Computed values

compound; case; theory; remark; result
Ru(0001), with a quarter layer of O in hcp hollows (2×2); "surface O atom (bonded to 3 Ru, and to Zr of the adsorbate; 0.2 Å above the adsorbate-free surface's top heavy atom) beside intact adsorbed ZrCl4, coverage 0.99 per nm²"; r2SCAN ΔSCF on r2SCAN+rVV10 geometries; its lab check passed, but had no case like this; binding energy E_b of the oxygen 1s level with respect to the Fermi energy after calibration to one experimental line 530.78 eV
bare monoclinic HfO2(-111); "surface O atom (bonded to 3 Hf, and to Hf of the adsorbate; 0.4 Å below the adsorbate-free surface's top heavy atom) beside intact adsorbed HfCl4, coverage 0.76 per nm²"; PBEsol ΔSCF on r2SCAN+rVV10 geometries; "its lab check passed, but had no case like this; partly dissociated, with a bond stretched by over 18%"; "O 1s XPS binding energy referred to the vacuum level of the surface before adsorption and calibrated to a single measured peak 535.82 eV; XPS chemical shift of O 1s from the substrate component 0.17 eV"
amorphous HfO2 and amorphous SiO2 between TiN(001) electrodes with 1.7 more O per nm²; "O atom (bonded to 3 Hf at 2.01 to 2.36 Å; 2.8 Å from the defect's centre; 4.3 Å into the amorphous HfO2 from the electrode's outer plane) at C on O's site (2.1 Å into the amorphous HfO2 from the electrode's outer plane) in a stack"; r2SCAN ΔSCF; "atoms' shifts narrowly missed their lab check; one small model of the interface; includes a wider rearrangement of the stack; the oxide's binding energies are probably too high"; binding energy of the oxygen 1s core level from the Fermi energy, calibrated using one experimental line 531.06 eV
CH3-terminated amorphous SiO2 (4.1 Si-CH3 nm⁻²); "surface O atom (bonded to Si, and to Zr of the adsorbate; 0.5 Å below the adsorbate-free surface's top heavy atom) beside reacted ZrCl4 (split into Cl3Zr (on O) and Cl (on Si)), at a coverage of 0.69/nm²"; HSE06 ΔSCF on r2SCAN+rVV10 geometries; "its lab check passed, but had no case like this; one small patch, and a learned potential made the glass; other products may be lower"; "O 1s XPS binding energy referred to the vacuum level of the surface before adsorption and calibrated to a single measured peak 536.60 eV; XPS chemical shift of O 1s from the substrate component -0.67 eV"